Crystal  Space group  Case  Functional  Remark  Result
copper  Fm3̄m  unsupported 3.1-nm-thick nanosheet with (111) faces, made, 15 atomic planes, ordered array of 9 O adatoms per nm² on the upper surface  RPBE on rescaled r2SCAN geometries  functionals differ widely on its moments  DOS(EF) normalised by the number of atoms in the conductor 0.362 states/(eV atom)
abstraction Rh(EtCp)(CO)2(g) + NH₂(g) → Rh(cyclo[C(CH₂CH₂)CHCHCHCH])(CO)₂(g) + NH₃(g)  -  -  transition-state theory with Eckart tunneling on r2SCAN-D4//ωB97X-D3(BJ)  not checked against measurements  common logarithm of the high-pressure limiting rate coefficient in cm³ molecule⁻¹ s⁻¹ at 100 °C -14.9; common logarithm of the high-pressure limiting rate coefficient in cm³ molecule⁻¹ s⁻¹ at 200 °C -14.7; common logarithm of the high-pressure limiting rate coefficient in cm³ molecule⁻¹ s⁻¹ at 300 °C -14.5; common logarithm of the high-pressure limiting rate coefficient in cm³ molecule⁻¹ s⁻¹ at 400 °C -14.3
clean AlAs(001)-c(4×4)β surface  -  reaction GaCH3(g) → GaCH3* (adsorption of a growth species), simulation cell of area 1.28 nm²  r2SCAN+rVV10  not checked against measurements; a bond of the slab itself opens  ΔE_ads, negative for binding -2.14 eV
TiN(111), with a full layer of NH in the places of the next N  -  C atom (in C2H5Zn; bonded to 3 H and C) of the adsorbed product of the step N-H* + ZnEt2 → N-ZnEt* + C2H6, coverage 1.08 per nm²  r2SCAN+rVV10  an idealized termination; the product may have lower forms  carbon–hydrogen bond length 1.10 Å; d_C-C 1.53 Å; vertical offset Δz from the highest non-H atom of the pre-adsorption surface 3.4 Å